Formula & Method & Remark & Effective work function [eV] \\
\hline
ZrO2 covered by crystalline W3Mg & DFT (r2SCAN) & a learned potential made the glass; this method failed its lab check & 3.791 \\
Al2O3 covered by Re3Si & DFT (r2SCAN) & a learned potential made the glass; this method failed a lab check: effective work function on HfO₂ & 4.230 \\
HfO2 covered by largely disordered Ta3Ba & DFT (r2SCAN) & a learned potential made the glass; this method failed its lab check & 3.373 \\
HfO2 covered by crystalline W3Mo, with 2 interfacial O atoms per nm² & DFT (r2SCAN) & a learned potential made the glass; this method failed its lab check & 3.973 \\